HSE06-D3(BJ)//r2SCAN+rVV10 with a ωB97M-V cluster correction gives the etch step (*Ge)2GeF2 + HF(g) → (*Ge)GeF3 + *GeH (HF breaking the Ge-Ge back bond; once the site has reacted with 1 HF) on slab of Ge(111) whose top-layer atoms are each capped with one H (A_cell = 1.25 nm²) (remark: not checked against measurements) an energy of adsorption before reaction (negative = favourable) of -0.40 eV and a reaction energy ΔE_r (product relative to isolated reactants) of -0.09 eV.
PBEsol predicts that vacancy-compensated Y-doped ZrO₂ (monoclinic, P21/c) with 6.25% Y on cation sites and 1.56% vacancies on O sites (polar-phase (001) in-plane lattice, ε_∥ = +3%, this phase in its lowest-energy epitaxial orientation, single quasirandom Zr₃₀Y₂O₆₃ supercell) (remark: not checked against measurements) has a shortest pseudocubic lattice parameter of 5.133 Å, an intermediate pseudocubic lattice parameter of 5.218 Å and a largest of the three pseudocubic cell lengths of 5.423 Å.
PBE0-D3(BJ)//ωB97X-D3(BJ) predicts that the splitting of AsO(g) into atomic arsenic and atomic oxygen (remark: not checked against measurements) has a bond strength (BDE, 0 K) of 4.73 eV.
scalar-relativistic Hartree-Fock gives the He + He system (two neutral atoms in free space) (lowest-energy state found, with respect to the isolated atoms) (remark: the same calculation in r2SCAN missed its lab check on noble gases' repulsion below 80 eV) an interaction energy ΔE_int at 0.6 Å of 19.43 eV, an interaction energy ΔE_int at 0.7 Å of 13.35 eV, an interaction energy ΔE_int at 0.8 Å of 9.109 eV, an interaction energy ΔE_int at 0.9 Å of 6.169 eV, an interaction energy ΔE_int at 1 Å of 4.152 eV and an interaction energy ΔE_int at 1.1 Å of 2.779 eV.
optB88-vdW//rev-vdW-DF2 predicts that HCN on the Co/Si-terminated (110) surface of CoSi₂ (remark: the same calculation in rev-vdW-DF2 missed its lab check on binding energies) has an adsorption free energy in the harmonic approximation at 200 °C and 10 Pa of -0.12 eV, an adsorption free energy in the harmonic approximation at 300 °C and 10 Pa of 0.14 eV and an adsorption free energy in the harmonic approximation at 400 °C and 10 Pa of 0.40 eV.
transition-state theory on r2SCAN+rVV10 gives the reaction O-H* + MoO2Cl2 → O-MoO2Cl* + HCl at a full inhibitor layer of acetic acid (bound by AcOH + OH* → C2H3O2* + H2O; 3.9 per nm²), less one molecule per cell, on amorphous Ta2O5 with 4.7 OH per nm² (1.27 nm² cell, gas at 10 Pa) (remark: not checked against measurements; from a constrained structure, not a true saddle; one patch of a glass that a learned potential made; the slab has a lower form; with estimated vibrations) an Arrhenius activation energy referenced to the adsorbed state at 400 °C of 1.29 eV, a log10 of the attempt frequency for reaction from the adsorbed state in s⁻¹ at 400 °C of 13.2, a common logarithm of the forward reaction rate coefficient (per second, from the adsorbed state) at 400 °C of 3.5 and a log10 of the reactive uptake coefficient at 400 °C of -1.8.
r2SCAN predicts that P42/nmc tetragonal ZrO₂, La on 6.25% of cation sites, compensating O vacancies on 1.56% of O sites (polar-phase (111) in-plane lattice, ε_∥ = 0%, this phase in its lowest-energy epitaxial orientation, single quasirandom Zr₃₀La₂O₆₃ supercell) (remark: the same calculation in r2SCAN+rVV10 missed its lab check) has an average clamped static dielectric constant of 51.2, a static κ normal to the film at fixed strain, fourfold axis about 55° off the film normal of 48.7, a smallest principal static relative permittivity, strain-clamped of 20.7, an intermediate principal value of the clamped static dielectric tensor of 60.5 and a largest principal low-frequency dielectric constant, clamped (fixed strain) of 72.4.
DD-r2SCAN predicts that As on O's site in monoclinic HfO2 (P21/c) (on the O site with 3 Hf neighbours at a mean 2.08 Å, net spin 1 μB at charge 0 and 0 μB at charge -1) (remark: one charge is never the lowest (negative U)) has an E(0/-1) - E_VBM of 3.94 eV and an E_CBM - E(0/-1) of 2.64 eV.